HfMo2N (Cmmm) / PET-OMat-S (machine-learned potential) / energy of formation -0.50 eV per atom
As4BeCdSi2 (I-4), under uniaxial strain of -0.75% in the [001] direction / TPSSh / calculated smallest direct gap 1.788 eV / energy relative to the unstrained cell 0.312 meV/atom / uniaxial stress, positive in tension -0.586 GPa
ordered Sr0.5Ca0.5SnTe2 (P2/m) / DFT (PBEsol) / volume 32.8 Å³ per atom
BiInO4 (C2/c) / DFT (r2SCAN) / volume 12.6 Å³ per atom